Calculated properties

We ran rev-vdW-DF2 on inward transport of carbon atoms at the (111)-oriented palladium surface (1.7 C/nm², most stable surface site → most stable subsurface site within the top 2.15 Å) and found that its overall ΔE‡ (no ZPE correction) is 0.28 eV, its ZPE correction to Ea is -0.01 eV and its pre-exponential factor at 300 °C is 6.6e+12 s⁻¹.
When hydroxylated rutile SnO2(110), with 4.7 terminal OH and 4.7 bridging OH per nm², after adsorbing 1.6 HF per nm² (1.29 nm² cell) is calculated with r²SCAN+rVV10 (remark: sensitive to the slab's thickness), the Q_Bader (mean, before modification) of surface Sn that ends up bonded to 1 added F is 2.60 e, the mean net atomic charge (Bader) after modification, surface Sn with 1 added F neighbors is 2.65 e, the dbb(Sn–O), mean over intact back bonds, before modification, surface Sn bonded to 1 added F is 2.078 angstrom and the mean interatomic distance along intact Sn–O back bonds in the modified surface, for surface Sn binding 1 added F is 2.067 angstrom.
When the reaction SiMe2(NMe2)2 → SiMe2(NMe2)* + NMe2* (dissociative adsorption) on uncovered (0001) face of alpha-phase Al₂O₃ (lateral cell area of 1.37 nm²) is calculated with r²SCAN+rVV10, the d_Si-O (new bond, final state) is 1.69 angstrom and the d_N-Al (new bond, final state) is 1.81 angstrom.
When the capture of a free electron by vapor-phase MgH(NH₂) with dissociation to MgH⁻ + NH₂ is calculated with B2GP-PLYP-D3(BJ)//ωB97X-D3(BJ) (remark: not checked against measurements), the thermodynamic energy threshold E_thr at 0 K is 2.88 eV.
When a native Si interstitial in W₅Si₃ [I4/mcm] (Si-Si dumbbell on the Si site, approximately along ⟨001⟩) is calculated with r2SCAN, the relaxation volume V_rel calculated with a supercell of 128 lattice sites is 16.0 Å^3 and the Bader charge of the Si interstitial is 0.14 e.
We ran r²SCAN+rVV10 on perovskite SrTiO3 with 1 Na for Sr and 1 F for O in 4 formula units (lowest arrangement found, stress-free, space group Cm, pseudocubic axes a ≤ b ≤ c) (remark: not checked against measurements; the cell is polar, so this may be a frozen ferroelectric's response; omits the quantum motion that keeps real SrTiO3 non-polar; includes local shifts around the defects) and found that its ionic polarization calculated from formal charges is 16.6 μC cm⁻².
We ran scalar-relativistic r²SCAN on an isolated pair of neutral Rh and Lu atoms (lowest electronic state found, positive if the Lu end is positive) and found that its μ at 1.4 Å separation is 1.19 D, its μ at 1.5 Å separation is 1.17 D, its μ at 1.6 Å separation is 1.07 D, its μ at 1.8 Å separation is 1.01 D and its μ at 2 Å separation is 1.40 D.
When the reaction GeCl₄(g) + SiH₂Cl₂(g) → GeCl₃SiHCl₂(g) + HCl(g) is calculated with CCSD(T)//ωB97X-D3(BJ) (remark: not checked against measurements), the molar reaction enthalpy ΔrH at T = 298 K is 44.8 kJ/mol.
We ran r2SCAN on cleavage through a sheet of Li on Cu sites in the (111) plane of Cu [Fm-3m] (4.52 Li per nm² or 1 per 4 primitive cells of the plane, neutral cell, cut between atomic planes 2.06 Å apart) and found that its cohesive stress at a rigid separation of 0.25 Å is 16.9 GPa, its cohesive stress at a rigid separation of 0.45 Å is 20.4 GPa, its cohesive stress at a rigid separation of 0.52 Å is 20.6 GPa, its cohesive stress at a rigid separation of 0.65 Å is 20.0 GPa, its cohesive stress at a rigid separation of 0.9 Å is 17.1 GPa and its cohesive stress at a rigid separation of 1.4 Å is 10.3 GPa.
When F migration by the interstitial mechanism in Mo3Al [Pm-3n] (at the highest saddle for diffusion in three dimensions, F next to 3 Mo and 2 Al) is calculated with r2SCAN, the minimum F-Mo distance is 2.07 angstrom, the minimum F-Al distance is 2.22 angstrom, the shortest distance from F to any Mo site of the undistorted host lattice is 1.75 angstrom and the F hop length is 1.35 angstrom.
When the dissociation of MoO₂F⁻ into MoO₂⁻ and F in the gas phase is calculated with ωB97M-V//ωB97X-D3(BJ) (remark: not checked against measurements), the dissociation energy at 0 K is 6.10 eV.
When an In atom (bonded to 6 O; 3.55 Å from the defect) at an O vacancy (charge 0; the missing O was bonded to 1 In and 2 Zn; nearest metals In at 1.2 Å, Zn at 2.3 Å, Zn at 2.4 Å, In at 3.0 Å and Zn at 3.1 Å) in In-Ga-Zn oxide (amorphous, 2:1:3 metal atomic ratio) is calculated with LAK on r²SCAN geometries (remark: such values missed their lab check, which had only other elements; a learned potential made the glass; includes a lasting rearrangement of the glass), the ¹¹⁵In quadrupolar coupling constant C_Q is -129 MHz.